{"compound": "zirconium(IV) silicate (ZrSiO4)", "space_group": "I41/amd", "system": "Ce-on-Zr substitution", "method": "r2SCAN meta-GGA", "d_min(Ce–O), q = -1 [angstrom]": 2.29, "Ce off-site displacement, q = -1 [angstrom]": 0.01}
{"compound": "cubic perovskite strontium titanium trioxide", "system": "Ce-on-Sr substitution", "method": "DD-RSH-CAM", "d_min(Ce–O), q = +2 [angstrom]": 2.26, "Ce off-site displacement, q = +2 [angstrom]": 0.33, "d_min(Ce–O), q = +1 [angstrom]": 2.59, "Ce off-site displacement, q = +1 [angstrom]": 0.03}